DFT results

1. α-cristobalite SiO2(101) with 4.9 single silanols per nm², etch step (*CH2)(*O)2SiF + H(g) → (*CH2)(*O)SiHF + *O• (H• breaking the Si-O back bond, from the Si side; CH2 in place of one of the site's O neighbours), 1.63 nm² cell: HSE06-D3(BJ)//r2SCAN+rVV10 (remark: this method missed its lab check on barriers; a lower path may exist; semilocal DFT tends to lower or remove radicals' barriers; the saddle may be that of another motion) E(TS) − E(adsorbed reactants) 2.13 eV, transition-state energy minus the sum of the isolated reactant energies 2.09 eV, backward activation energy E$_{a}$,b 0.04 eV, overall forward barrier (maximum energy rise between any two states in reaction order) 2.13 eV